Computed values

Formula; Space group; Functional; E_f [eV per atom]
Ti₈C₄O₃N; R3̄m; DFT-r2SCAN; -1.85